First-principles data

Crystal; Symmetry; Case; Theory; Remark; Formation enthalpy [eV]
LaY3Pd12; P4/mmm; neutral interstitial Pd (Pd_i), 32-atom supercell, referenced to the pure elements; LDA; doubtful: it includes the strain energy of another functional's geometry; 0.46
Ti2VPd9; P4/mmm; neutral vacant Pd site (Va_Pd) (site 1 of 4), 48-atom supercell, referenced to the pure elements; PET-OMat-S (machine-learned potential); -; 2.10
MgRhSi2; Cmcm; neutral vacant Si site (VSi), 32-atom supercell, referenced to the pure elements; optB88-vdW; doubtful: it includes the strain energy of another functional's geometry; 1.12
Pd3ZnO6; Cmmm; neutral vacant Pd site (VPd) (6-fold site), 40-atom supercell, referenced to the pure elements; HSE06; doubtful: it includes the strain energy of another functional's geometry; 6.71
SnGe5; Pmm2; neutral Ge antisite on the Sn site (GeSn), Sn-rich environment, 24 atoms per supercell; PET-OMat-S (machine-learned potential); -; -0.15
TiSn4S2Se8; P3m1; neutral S-on-Se antisite (site 2 of 8), 60-atom cell, from the pure elements; SevenNet-0+D3(BJ) (machine-learned potential); -; -0.19
ordered Sc0.625Al0.375N; P4mm; neutral vacant N site (VN) (site 5 of 6), 32-atom supercell, referenced to the pure elements; PBEsol; -; 3.83
Rb2Co2NiS4; Fmmm; neutral vacant Ni site (VNi), 36-atom supercell, referenced to the pure elements; PBEsol; -; 1.81
V3Pd4; P6/mmm; neutral Pd antisite on the vanadium site (Pd_V), Pd-rich environment, 28 atoms per supercell; r²SCAN; -; -0.13
TiAg2Cu3Al4; Cm; neutral vacant Ag site (VAg) (11-fold site), 30-atom supercell, referenced to the pure elements; HSE06; doubtful: it includes the strain energy of another functional's geometry; 0.43
YTaAl; P4/nmm; neutral Ta antisite on the Al site (TaAl), 24-atom supercell, referenced to the pure elements; MACE-MPA-0 (machine-learned potential); -; 2.12
Hg7SeTe6; Cm; neutral Te vacancy (site 1 of 6), 42-atom cell, from the pure elements; r²SCAN; -; 1.65
Zr2AuAg; P4mm; neutral interstitial C (C_i), 32-atom supercell, referenced to the pure elements; PET-MAD-S 1.6 (machine-learned potential); -; 0.16
Hf4VS9Te; P3m1; neutral S vacancy (site 2 of 9), 45-atom cell, from the pure elements; rVV10; -; 4.12
ordered ZnSe0.375Te0.625; Cm; neutral Se antisite on the Te site (SeTe) (site 3 of 5), 32-atom supercell, referenced to the pure elements; AM05; doubtful: it includes the strain energy of another functional's geometry; -0.53
Sn5Ge11; P1; neutral Sn vacancy (site 1 of 5), 48-atom cell, Ge-rich; HSE06; doubtful: it includes the strain energy of another functional's geometry; 0.76
Hf2Ti2VN5; R-3m; neutral vacant vanadium site (Va_V), 40-atom supercell, referenced to the pure elements; r2SCAN-L; doubtful: it includes the strain energy of another functional's geometry; 1.40
Cs2BaThS4; P2/m; neutral Cs vacancy (site 1 of 2), 32-atom cell, from the pure elements; PET-OMat-S+D3(BJ) (machine-learned potential); -; 2.59
LaMnSbO6; P312; neutral interstitial Sb (Sb_i), 27-atom supercell, referenced to the pure elements; PBEsol; -; 5.06
Cu14ZnGe; Amm2; neutral Cu vacancy (site 3 of 7), 48-atom cell, from the pure elements; HSE06; doubtful: it includes the strain energy of another functional's geometry; 0.85
Y3PBi2; P-3m1; neutral vacant P site (VP), 24-atom supercell, referenced to the pure elements; PET-MAD-S 1.6 (machine-learned potential); -; 4.18
Ba3Pd4Au4; I-42m; neutral Au vacancy, 33-atom cell, from the pure elements; PBEsol; -; 1.21
Sc4AgAl3; Pmmm; neutral vacant Sc site (VSc) (next to 2 Ag and 6 Al), 32-atom supercell, referenced to the pure elements; HSE06; doubtful: it includes the strain energy of another functional's geometry; 1.41
Cd2Hg2STe3; P3m1; neutral Hg vacancy (next to 3 S and 1 Te), 32-atom cell, from the pure elements; MACE-MPA-0 (machine-learned potential); -; 0.59